{"formula": "GeH(GeH₃)(OH)-GeH₃ as a germanium cluster model, Ge-Ge bond oxidized by H₂O₂(aq) with HCl(aq)", "case": "1 mol dm⁻³ preassociated etchant, 3 further water molecules treated explicitly, oxidation in more than one elementary step", "xc": "PBE0-D3(BJ)/SMD//B3LYP-D4", "remark": "this method missed its lab check", "G(reactant complex) − G(separated reactants) at 25 °C [kJ mol⁻¹]": 1.1, "G_rel of the 1st intermediate (adduct, T = 25 °C, referenced to separated reactants) [kJ mol⁻¹]": 14.1, "Gibbs energy ΔG of the 2nd intermediate (addition complex) relative to the infinitely separated reactants at 25 °C [kJ mol⁻¹]": 32.5, "Gibbs energy of the third transition state relative to the separated reactants (2 Ge-O bonds form, Ge-Ge breaks, O-O breaks and H transfer, 25 °C) [kJ/mol]": 114.0, "ΔG(separated reactants → product complex) at 25 °C [kJ mol⁻¹]": -356.9}
{"formula": "W at the coherent Rh(111)/Ru(0001) interface", "case": "area per solute 0.75 nm², surface cell ratio 1:1, relative rotation 0°, residual Ru strain -0.6% / -0.6%", "xc": "DFT-r2SCAN", "remark": "not checked against measurements; an idealized interface, with no sites tried inside the Ru", "solute segregation energy to the lowest-energy site from a substitutional site in bulk Rh (negative if bound) [eV]": 0.19}
{"formula": "amorphous InGaZnO₄ containing an O_i defect", "case": "site hosting a peroxide anion at net defect charge 0, cation–O distances 1.88 Å (Ga) and 2.07 Å (Zn) for one atom, 2.00 and 2.22 Å (both Zn) for the other", "xc": "DFT-r2SCAN", "remark": "a learned potential made the glass; not checked against measurements, and a related check on crystals missed; one site in one model; includes a lasting rearrangement of the glass", "(0/2-) charge transition level above the VBM [eV]": 0.43}
{"formula": "layered hexagonal phase of Al₀.₆₇Sc₀.₃₃N with an yttrium cation fraction of 16.7%, constrained to stay flat", "case": "pinned to the wurtzite polymorph's (0001) surface mesh, biaxial in-plane strain of -1%, cation disorder from a single Al₂₄Sc₁₆Y₈N₄₈ SQS", "xc": "DFT-r2SCAN", "remark": "not checked against measurements", "ΔE relative to the wurtzite film [meV per formula unit]": 239.1}
{"formula": "amorphous indium gallium zinc oxide with an atomic ratio of In:Ga:Zn = 3:1:1", "case": "O atom (bonded to 3 In and 1 Zn; 3.41 Å from the defect) at interstitial H (charge +1; as a hydroxyl; nearest metals In at 2.5 Å, Ga at 2.6 Å, Zn at 2.6 Å, In at 2.6 Å and In at 2.7 Å)", "xc": "HSE06 on r2SCAN geometries", "remark": "such values missed their lab check; a learned potential made the glass", "¹⁷O quadrupole coupling C_Q (eQV_zz/h) [MHz]": 2.80}
{"formula": "Pd substituting for Cu at the (211) twin boundary in θ-CuAl₂", "case": "most stable site, solute coverage of 1 atom per 0.74 nm²", "xc": "DFT-r2SCAN", "nearest Al neighbor distance of the Pd solute [Å]": 2.50, "nearest Cu neighbor distance of the Pd solute [Å]": 2.52, "Bader charge of the palladium solute [e]": -3.22, "Voronoi atomic volume of segregated Pd [Å³]": 13.0}
{"formula": "2H-MoS2 (P63/mmc) with Sn on 4.17% of the Mo sites (7.7×10²⁰ cm⁻³)", "case": "bulk layered crystal, periodic array of neutral dopants, at the undoped r2SCAN+rVV10 lattice, site symmetry mm2, no spin-orbit coupling", "xc": "r2SCAN on r2SCAN+rVV10 geometries", "remark": "not checked against measurements; another form is close in energy, and other methods may prefer it; its carriers are neither clearly free nor bound", "K conduction valley energy referenced to the CBM in the undoped host [eV]": 0.064, "change upon doping in the energy offset of the K conduction valley from the CBM [eV]": 0.053}
{"formula": "silicon", "case": "Ga_Si–Crᵢ center, charge 0, spin 5/2, about C3v symmetry, nucleus: Si with 4 Si at 2.32 to 2.42 Å and 1 Cr at 2.50 Å, 2.5 Å from the atom with the most spin, mean of 3 alike", "xc": "DFT-HSE06", "remark": "the isotropic part lacks core polarization", "eigenvalue of A(²⁹Si) closest to zero [MHz]": 8.15, "middle principal silicon-29 HFC value by magnitude [MHz]": 8.68, "²⁹Si A-tensor eigenvalue of greatest magnitude [MHz]": 10.3}
{"formula": "Al2O3 on Al0.25Ga0.75N(0001)", "case": "added S atom (bonded to 3 Ga at 2.27 to 2.28 Å; 0.5 Å into the Al0.25Ga0.75N from the interface at the N face (000-1) of Al0.25Ga0.75N) at an N dangling bond (backed by three Ga) with S in place of the N (charge 0; 0.5 Å into the Al0.25Ga0.75N from the interface at the N face (000-1) of Al0.25Ga0.75N) in a stack", "xc": "PBEsol ΔSCF on HSE06 geometries", "remark": "atoms' shifts narrowly missed their lab check; one small model of the interface; the glass has partly ordered", "sulfur 2p3/2 core-electron binding energy (ref. Al₀.₂₅Ga₀.₇₅N VBM, single-line experimental calibration) [eV]": 160.88}
{"formula": "amorphous Si₂N₂O with surface concentrations [NH₂] = 1.7 nm⁻², [OH] = 3.4 nm⁻² and [NH] = 3.4 nm⁻²", "case": "etch step (*NH)2(*O)Si(OH) + HF(g) + NH3(g) → (*NH)2(*O)SiF + H2O(g) + NH3(g) (HF replacing OH, with NH3 as the proton's relay), reacting Si: initial d(Si-O) = 1.62, 1.66 Å, d(Si-N) = 1.70, 1.73 Å, 1.62 Å bond broken, 1.18 nm² supercell", "xc": "r2SCAN+rVV10", "remark": "one patch of a glass that a learned potential made; one site of one small amorphous model; the saddle covers only a later part of the step; the surface is metastable, as it has a lower form", "ΔZPE (separated reactants → TS) [eV]": 0.21}
{"formula": "the gas-phase abstraction ZrF4 + GeH3 → ZrF3 + GeH3F", "xc": "PBE0-D3(BJ)//ωB97X-D3(BJ)", "remark": "the same calculation in ωB97M-V missed its lab check on transition metals' reaction enthalpies", "reaction enthalpy ΔHr (298 K) [kJ mol⁻¹]": 120.6}
{"formula": "corundum (aluminum oxide)", "case": "Ga_Al–V_Al center, charge -1, spin 1, about C1 symmetry, nucleus: Ga with 6 O at 1.81 to 2.19 Å, part of the defect, 6.56 Å from the atom with the most spin", "xc": "DD-PBE0 on HSE06 geometries", "⁶⁹Ga quadrupole coupling constant [MHz]": -18.5, "atomic spin population (Voronoi partitioning) [electrons]": 0.000}